Calculated properties

Q: What does r2SCAN with HSE06 band edges give for the fluorine self-interstitial (F_{i}) in MgSrF4 (No. 36) (under the most favorable growth conditions for the defect)?
A: The formation energy (EF = Eg/2) is -0.38 eV.

Q: What does DFT-r2SCAN give for Sc8Cu2Al (C2/m)?
A: The ⟨q_Bader⟩(Sc) is 0.77 e.

Q: What does r2SCAN with spin–orbit coupling give for AuPdFe (No. 12)?
A: The magnetocrystalline anisotropy constant is 0.43 MJ/m³, the magnetic anisotropy ΔE is 0.12 meV per magnetic atom, the anisotropy field is 1.2 T, the magnetic hardness parameter √(K/(μ₀M_s²)) is 0.80 and the upper limit of the energy product is 169 kJ/m³.

Q: What does DFT-r2SCAN give for Au2Gd (No. 139)?
A: The abs(CQ) for Au is 125 MHz and the highest Au NQR frequency is 62.6 MHz.